Simulation summary

r²SCAN+rVV10 gives pentakis(dimethylamido)tantalum adsorbed on a full inhibitor layer of bis(dimethylamino)dimethylsilane (bound by SiMe2(NMe2)2 + H* → SiC4H12N* + C2H7N; 0.7 per nm²) on amorphous SiO₂ with a methylated surface, used as a model of SiOCH, having 2.8 Si-CH₃ and 1.4 OH per square nanometer (slab cell with a surface area of 1.45 nm²) (remark: not checked against measurements; one patch of a glass that a learned potential made; the slab may have a lower form) a molecular adsorption energy (negative if bound) of -0.74 eV.
ωB97M-V//r²SCAN+rVV10 predicts that (dimethylamino)trimethylsilane adsorbed on amorphous HfO2 with 6.7 F per nm² (1.19 nm² cell) (remark: not checked against measurements; one patch of a glass that a learned potential made; the slab has a lower form) has a molecular adsorption energy (negative if bound) of -1.67 eV.
rev-vdW-DF2//r²SCAN+rVV10 predicts that MoCl5 adsorbed on a full inhibitor layer of (dimethylamino)trimethylsilane (bound by SiMe3(NMe2) → SiC5H14N* + ½ H2; 1.9 per nm²) on clean Ru(0001) (slab cell with a surface area of 1.57 nm²) (remark: not checked against measurements; the inhibitors move aside, over an unknown barrier) has a molecular adsorption energy (negative if bound) of -4.51 eV.
r²SCAN+rVV10 gives MoCl5 adsorbed on a full inhibitor layer of 3-hexyne (bound by hexyne → C6H9* + ½ H2; 2.8 per nm²) on bare TiN(100) (1.78 nm² cell) (remark: not checked against measurements) a molecular adsorption energy (negative if bound) of -2.99 eV.
optB88-vdW//r²SCAN+rVV10 gives bis(ethylbenzene)molybdenum adsorbed on a full inhibitor layer of (dimethylamino)trimethylsilane (bound by SiMe3(NMe2) → SiC5H14N* + ½ H2; 2.0 per nm²), less one molecule per cell, on clean Mo(110) (slab cell with a surface area of 1.54 nm²) (remark: not checked against measurements; a structure isn't fully relaxed) a molecular adsorption energy (negative if bound) of -2.87 eV.
rev-vdW-DF2//r²SCAN+rVV10 predicts that tricarbonyl(trimethylenemethane)ruthenium adsorbed on amorphous Al₂O₃ surface with an OH density of 7.2 nm⁻² (slab cell with a surface area of 1.11 nm²) (remark: not checked against measurements; one patch of a glass that a learned potential made; the slab has a lower form) has a molecular adsorption energy (negative if bound) of -0.67 eV.
optB88-vdW//r²SCAN+rVV10 predicts that MoO2Cl2 adsorbed on a full inhibitor layer of acetic acid (bound by AcOH + NH2* → C2H3O2* + NH3; 4.3 per nm²), less one molecule per cell, on amorphous Si₃N₄ with 4.3 NH₂ and 4.3 NH per 100 Å² of surface (slab cell with a surface area of 1.16 nm²) (remark: not checked against measurements; one patch of a glass that a learned potential made; the slab has a lower form) has a molecular adsorption energy (negative if bound) of -1.29 eV.
optB88-vdW//r²SCAN+rVV10 gives MoO2Br2 adsorbed on amorphous TiO2 with 4.1 OH per nm² (1.46 nm² cell) (remark: not checked against measurements; one patch of a glass that a learned potential made) a molecular adsorption energy (negative if bound) of -1.20 eV.